Simulation summary

[RPBE-D3//r²SCAN+rVV10] GeH4 on the fully Si–H terminated Si(111) surface, molecular adsorbate, areal density 0.87 nm⁻² (remark: not checked against measurements): adsorption energy (negative if bound) = -0.15 eV
[r²SCAN+rVV10] Hf(OtBu)4 adsorbed on bare Cu(111), molecular adsorbate, areal density 0.67 nm⁻² (remark: this method missed its lab check): adsorption energy (negative if bound) = -1.63 eV